Computed values

When monoclinic C20H12Cl4N2 (P21/c, #14) is calculated with r2SCAN+rVV10 shifted to the HSE06 gap, the Abbe number is 6.2.

When W on Ta's site in M'-YTaO4 (P2/c) (in the growth that favours it most) is calculated with r2SCAN with HSE06 band edges, the formation energy with Fermi level at valence band top (charge +1) is -3.55 eV, the formation energy with Fermi level at valence band top (charge 0) is 0.42 eV, the formation energy with Fermi level at valence band top (charge -1) is 5.22 eV, the formation energy with Fermi level at valence band top (charge -2) is 11.18 eV and the formation energy with Fermi level at valence band top (charge -3) is 16.27 eV.

We ran r2SCAN+rVV10 on orthorhombic La2AlTe (Cmcm, #63) and found that its calculated band gap with spin-orbit coupling is 0.00 eV.

When Cl on the O site in monoclinic ZrSi2O6 (C2/c, #15) (site 8f at 0.14 0.26 0.21, in the growth that favours it most) is calculated with r2SCAN with HSE06 band edges (remark: further charges may be stable), the formation energy with Fermi level in mid gap is 0.47 eV.

We ran r²SCAN on Fe2PtCu (Cmmm) and found that its field gradient Vzz (Pt) is -8.39 ×10²¹ V/m² and its field gradient's asymmetry (Pt) is 0.80.

We ran HSE06 + spin-orbit coupling on trigonal Mg2Ga2Se5 (P-3m1, #164) and found that its undoped Seebeck coefficient (a, 600 K) is -777 μV/K and its undoped Seebeck coefficient (c, 600 K) is -1101 μV/K.

We ran r²SCAN on monoclinic BaCaP4O12 (P21/c, #14) (at 300 K) and found that its lattice thermal conductivity (a) is 1.6 W/(m K), its lattice thermal conductivity (b) is 0.75 W/(m K) and its lattice thermal conductivity (c) is 1.0 W/(m K).

We ran r2SCAN with HSE06 band edges on vanadium on the Ti site in triclinic Ti2O(PO4)2 (P-1, #2) (site 2i at 0.14 0.38 0.31, in the growth that favours it most) and found that its formation energy with Fermi level in mid gap is -0.34 eV.

When RbHgPuTe3 (P21/m) is calculated with r2SCAN+rVV10, the field gradient Vzz (Hg) is -11.6 ×10²¹ V/m² and the field gradient's asymmetry (Hg) is 0.93.

When monoclinic Y8PtAu2 (C2/m, #12) is calculated with r²SCAN, the net moment is 0.00 μB per atom.

When negative charge carriers (e⁻) in rhombohedral Al8C3N4 (R-3m, #166) is calculated with r2SCAN + spin-orbit coupling (remark: The undoped crystal's own electrons and holes change the coefficient by 10 μV/K or more up to 10²¹ per cm³ at 300 K, up to 10²¹ at 600 K and up to 10²¹ at 900 K, and the second set's often at heavier doping and lower temperature too. Those values hang on the overlap, and on giving electrons and holes the same relaxation time. r2SCAN can close a real gap. HSE06 gives these bands no gap), the highest power factor over relaxation time (600 K) is 0.060 ×10¹⁰ W/(m K² s) and the highest power factor over relaxation time (900 K) is 0.37 ×10¹⁰ W/(m K² s).

When electrons in Bi2TeI (R-3m) is calculated with HSE06 + spin-orbit coupling, the Seebeck coefficient at 300 K (doping 1e+18 per cm³) is 9 μV/K and the Seebeck coefficient at 300 K (doping 1e+19 per cm³) is 4 μV/K.

When C15 YbIr2 is calculated with r²SCAN, the permittivity at 633 nm (ε1) is -14 and the permittivity at 633 nm (ε2) is 41.

When Ca2N2At (C2/c) is calculated with r2SCAN shifted to the HSE06 gap, the direct absorption at 589 nm is 28 per μm.

We ran r2SCAN+rVV10 and r2SCAN on Rb2(N3)I (P4/mbm) and found that its electron polaron mass is 2.5 m_e.

When orthorhombic FeBON (Pmc21, #26) is calculated with r²SCAN, the calculated least direct gap is 0.66 eV.